Crystal  Theory  Remark  Result
amorphous Ge44As8Se31Te17  r2SCAN+rVV10  a learned potential made the glass  mass per unit volume 5.014 g/cc; Young's modulus 29.7 GPa; ⟨CN⟩ 2.97; mean bond length ⟨d⟩ 2.531 Å; formation energy -0.0441 eV atom⁻¹
a-SiOxNy (N/(N+O) = 0.66)  r2SCAN+rVV10  a learned potential made the glass  mass per unit volume 2.913 g/cc; Young's modulus 205 GPa; average number of nearest neighbors per cation 4.00; mean bond length ⟨d⟩ 1.712 Å; formation energy -1.62 eV atom⁻¹
amorphous In86Zn14 oxide  r2SCAN+rVV10  a learned potential made the glass  mass per unit volume 6.792 g/cc; Young's modulus 102 GPa; average number of nearest neighbors per cation 5.41; mean bond length ⟨d⟩ 2.141 Å; formation energy -1.74 eV atom⁻¹
amorphous Co56Fe16P16Hf12 alloy  r2SCAN  a learned potential made the glass  mass per unit volume 9.273 g/cc; ⟨CN⟩ 12.2; mean bond length ⟨d⟩ 2.590 Å; formation energy -0.223 eV atom⁻¹